{"formula": "KRhS₂", "sg": "R3̄m", "xc": "DFT-r2SCAN", "volume [Å3/atom]": 19.9}
{"formula": "MgAl₄As₄Se", "sg": "R3m", "xc": "DFT (LDA)", "volume [Å3/atom]": 23.0}
{"formula": "ScZr3", "sg": "P4/mmm", "xc": "PET-OMat-S (machine-learned potential)", "wavenumber of the lowest-lying optical phonon at the Brillouin zone centre (negative if imaginary) [cm-1]": 81.94}
{"formula": "HgSn₄S₅", "sg": "R3̄m", "xc": "DFT-PBEsol", "volume [Å3/atom]": 23.0}
{"formula": "HfCr₅Ga₂", "sg": "P4̄m2", "xc": "SCAN", "DOS within ~0.2 eV of E_F [states/eV per atom]": 0.753}
{"formula": "Ag₂Fe₂SeTe₃", "sg": "C2", "xc": "AM05", "remark": "not the ground state", "magnetic moment per atom [Bohr magnetons per atom]": 0.91}
{"formula": "Ba2CuAuO4", "sg": "P4/mmm", "xc": "SevenNet-0 (machine-learned potential)", "wavenumber of the lowest-lying optical phonon at the Brillouin zone centre (negative if imaginary) [cm-1]": 57.97}
{"formula": "Hf2GeS4Se2", "sg": "Cm", "case": "-1.5% uniaxial strain along [010]", "xc": "SevenNet-0+D3(BJ) (machine-learned potential)", "volume [Å3/atom]": 21.8}
{"formula": "hexagonal diamond Sn", "sg": "P63/mmc", "xc": "DFT-r2SCAN", "wavenumber of the lowest-lying optical phonon at the Brillouin zone centre (negative if imaginary) [cm-1]": 30.72}
{"formula": "La₂CuZnN", "sg": "P4/mmm", "xc": "DFT-r2SCAN", "DOS within ~0.4 eV of E_F [states/eV per atom]": 0.566, "highest Γ-point phonon frequency of the simulation cell [cm-1]": 627.6}
{"formula": "KLiCdS2", "sg": "P3m1", "xc": "TM", "E_f [eV atom⁻¹]": -1.09}
{"formula": "MgTiZn", "sg": "P4/nmm", "xc": "MACE-MPA-0 (machine-learned potential)", "remark": "doubtful: it relaxed to a cell whose proportions differ from the given one's by over 8%", "bulk elastic modulus [GPa]": 65}
{"formula": "LaCuGa₂Al", "sg": "Imm2", "case": "on the lattice of LaPtGa2Al", "xc": "DFT-HSE06", "calculated energy gap [eV]": 0.00}
{"formula": "CuGaW₂O₆", "sg": "R3", "xc": "DFT-HSE06", "calculated energy gap [eV]": 0.00}
{"formula": "Zn₂Ga", "sg": "P3̄m1", "xc": "DFT-PBEsol", "phonon-limited basal-plane resistivity at 300 K [uOhm cm]": 6.400, "ρ_c (phonon-limited, 300 K) [uOhm cm]": 9.881, "electron-phonon coupling strength λ": 0.675, "average distance an electron travels between collisions at 300 K [nm]": 9.877}
{"formula": "Co2Fe3", "sg": "C2/m", "case": "+2.4% biaxial strain in the (001) plane", "xc": "MEAM (force field)", "energy relative to the unstrained structure [meV atom⁻¹]": 14.92, "average of the two in-plane principal stresses (tension taken as positive) [GPa]": 7.939}
{"formula": "Sn4STe3", "sg": "C2/m", "xc": "DFT-PBEsol", "E_f [eV atom⁻¹]": -0.32}
{"formula": "NiCuAg₃", "sg": "Cm", "case": "at 16 GPa", "xc": "EAM (force field)", "remark": "without LO-TO splitting", "highest-frequency Γ mode without LO–TO splitting [cm-1]": 232}
{"formula": "Co₅Al", "sg": "Cmmm", "xc": "DFT-r2SCAN", "mass per unit volume [g/cc]": 7.914, "avg. NN distance r_NN [Å]": 2.466, "unit-cell edge length a [Å]": 3.582, "lattice parameter b [Å]": 10.49, "unit-cell edge length c [Å]": 3.591, "average of the 12 shortest interatomic distances from the Co site [Å]": 2.511}
{"formula": "MnNi3S4", "sg": "P-43m", "case": "-1.5% biaxial strain in the (110) plane", "xc": "DFT-r2SCAN", "wavenumber of the lowest-lying optical phonon at the Brillouin zone centre (negative if imaginary) [cm-1]": 123.5}
{"formula": "AgLa₂", "sg": "P4/mmm", "xc": "DFT-HSE06", "wavenumber of the lowest-lying optical phonon at the Brillouin zone centre (negative if imaginary) [cm-1]": 44.94}
{"formula": "CsAsO₃", "sg": "Pmmn", "xc": "DFT-PBEsol", "electron effective mass [m₀]": 0.51}
{"formula": "SrPbCd₂O₂S₂", "sg": "P3m1", "xc": "mBEEF", "remark": "doubtful: it includes the strain energy of another functional's geometry", "E_f [eV atom⁻¹]": -1.39}
{"formula": "BaIn2", "sg": "Imma", "xc": "PET-OMAD-S (machine-learned potential)", "volume [Å3/atom]": 31.3}
{"formula": "AlCdPt₂In₂", "sg": "P4̄m2", "xc": "DFT-PBEsol", "bulk elastic modulus [GPa]": 112}
{"formula": "Cd₂MnS₃", "sg": "P6₃mc", "xc": "DFT-PBEsol", "remark": "not the ground state", "E_f [eV atom⁻¹]": -0.56}
{"formula": "Y2Se2S", "sg": "P-1", "xc": "WC", "remark": "doubtful: it includes the strain energy of another functional's geometry", "E_mix (ref. Y₂Se₃ and Y₂S₃, both C2/m) [meV atom⁻¹]": -1.855}
{"formula": "KBa₂SbO₅", "sg": "Immm", "xc": "DFT (LDA)", "volume [Å3/atom]": 16.8}
{"formula": "HgSiF₆", "sg": "R3̄", "case": "on the lattice of HgGeF6", "xc": "DFT-r2SCAN", "wavenumber of the lowest-lying optical phonon at the Brillouin zone centre (negative if imaginary) [cm-1]": 96.66, "mean high-frequency relative permittivity": 2.298, "zero-frequency electronic refractive index (directional average)": 1.516, "refractive index difference n_e − n_o": 0.026}
{"formula": "BiO₂", "sg": "C2/c", "case": "+3% uniaxial strain along [001]", "xc": "DFT-r2SCAN", "static relative permittivity": 24.3}
{"formula": "Sc₄BiSb₃", "sg": "Cmmm", "xc": "DFT-HSE06", "wavenumber of the lowest-lying optical phonon at the Brillouin zone centre (negative if imaginary) [cm-1]": 63.14}
{"formula": "Mg₆LaHf", "sg": "P4/mmm", "xc": "PET-OMat-S (machine-learned potential)", "elastic stiffness constant C44 [GPa]": 38.99, "Voigt-Reuss-Hill Poisson ratio ν_VRH": 0.236, "longitudinal sound velocity v_l (polycrystalline) [km s⁻¹]": 4.341, "transverse elastic wave velocity in the polycrystal [km s⁻¹]": 2.553, "θ_D^el [K]": 291.5}